bare m-HfO$_{2}$(001) surface, Al atom (in C4H10AlO; bonded to O and C, and to 2 O of the surface) of reacted AlMe2(OiPr) (split into C4H10AlO (on Hf and O) and CH3 (on Hf)), adsorbate coverage of 0.95 per nm² by HSE06 ΔSCF on r2SCAN+rVV10 geometries (remark: its lab check passed, but had no case like this; the surface is metastable, as it has a lower form; its calibration, in a metal, may not carry over; other products may be lower) => core-level Al 2p3/2 binding energy (from the vacuum level of the adsorbate-free surface, calibrated to one measured line) 79.18 eV